Computed values

PBEsol predicts that Sr3ZrRhO7 in I4mm has a calculated band gap of 0.00 eV. LDA gives InGa2N3 in Cm, #8 a calculated band gap of 0.78 eV. GW (G0W0 from PBE) gives Li3NbS4 in P-43m, #215 (+2.25% biaxial strain in the (001) plane) a calculated band gap of 5.10 eV. HSE06@PBE predicts that ordered In0.5Al0.5P0.5Sb0.5 in Pmm2, #25 (+1.2% uniaxial strain along [001]) has a calculated band gap of 0.82 eV. r²SCAN predicts that ordered SnSe0.25Te0.75 in C2/m, #12 has a calculated band gap of 0.00 eV. PBE gives Ta3AlC2 in P63/mmc (+2.4% biaxial strain in the (10-10) plane) a calculated band gap of 0.00 eV. r²SCAN predicts that TiWO5 in Amm2 (+2.4% biaxial strain in the (010) plane, other dimensions held) has a calculated band gap of 0.00 eV. HSE06@PBE gives In2GeSiO7 in Cm, #8 (-1% uniaxial strain along [010]) a calculated band gap of 4.25 eV. PBE+D4 gives Au4N3Cl3 in C2 (remark: doubtful: the gap is so narrow that the bands may be crossed or inverted) a calculated band gap of 0.09 eV. r²SCAN gives AuBiSe2 in P3m1 a calculated band gap of 0.00 eV. PBE gives CaGa2P2 in R-3m, #166 (remark: doubtful: the gap is so narrow that the bands may be crossed or inverted) a calculated band gap of 0.09 eV. HSEsol gives Sr2TiSi2O8 in P4bm a calculated band gap of 5.83 eV. HSE06 gives Au2ZnSnSe4 in Ama2, #40 a calculated band gap of 0.00 eV. r²SCAN predicts that ordered Ga0.5Al0.5N in P3m1, #156 has a calculated band gap of 3.38 eV. When unstrained KTa0.5Nb0.5O3 (alloy) is measured, the band gap is 3.6 eV. PBEsol gives ordered KTa0.5Nb0.5O3 in Amm2, #38 (+1.5% biaxial strain in the (001) plane) a calculated band gap of 1.69 eV. PBE0@PBE gives ordered In0.5Ga0.375Al0.125N in Pm, #6 (+4.5% shear strain between [001] and [010]) a calculated band gap of 2.01 eV.